First-principles data

formula & system & method & remark & result \\
\hline
bond-breaking step N2H4* → NH2NH* + hydrogen adatom on molybdenum (110) with a preadsorbed PF3 density of 3.6 nm⁻² & 1.12 nm² surface supercell & harmonic transition-state theory on r2SCAN+rVV10//rev-vdW-DF2 & the same calculation in rev-vdW-DF2 missed its lab check on clean surfaces' barriers; the barrier may be too high, as the path starts above the reactants' lowest state & log10 of the forward rate constant in s⁻¹ (200 °C) 4.4; log10 of the forward rate constant in s⁻¹ (300 °C) 5.9; log10 of the forward rate constant in s⁻¹ (400 °C) 7.0; log10 of the backward rate constant in s⁻¹ (300 °C, per site at unit coverages) -3.5 \\
reaction Ir(CH2CHCHCH2)(Cp)* + O* → Ir(CH2CHCCH2)(Cp)* + OH* on Ir(211) precovered with 7.7 O per nm² & 1.82 nm² surface supercell & harmonic transition-state theory on r2SCAN+rVV10//rev-vdW-DF2 & the same calculation in rev-vdW-DF2 missed its lab check on clean surfaces' barriers; may be too fast, as any rise to the separated fragments isn't counted & log10 of the forward rate constant in s⁻¹ (200 °C, per site at unit coverages) 2.3; log10 of the forward rate constant in s⁻¹ (300 °C, per site at unit coverages) 4.3; log10 of the forward rate constant in s⁻¹ (400 °C, per site at unit coverages) 5.7 \\
cyclo[CCCHCHCH]* → CCHCHCHC* on Rh(100) & - & harmonic transition-state theory on rev-vdW-DF2 & this method missed its lab check on barriers & log10 of the forward rate constant in s⁻¹ (200 °C) 4.8; log10 of the forward rate constant in s⁻¹ (300 °C) 6.5; log10 of the forward rate constant in s⁻¹ (400 °C) 7.7; log10 of the backward rate constant in s⁻¹ (300 °C) -0.8 \\
the reaction CHC* → C2* + H* on Ru(10-15) precovered with 8.9 O per nm² & 1.35 nm² cell & harmonic transition-state theory on RPBE//rev-vdW-DF2 & the layer rearranges into a higher form than its reference, and a lower one may exist; the search may have missed a lower arrangement of the layer & log10 of the forward rate constant in s⁻¹ (200 °C) 4.4; log10 of the forward rate constant in s⁻¹ (300 °C) 6.0; log10 of the forward rate constant in s⁻¹ (400 °C) 7.1; log10 of the backward rate constant in s⁻¹ (300 °C, per site at unit coverages) 11.2 \\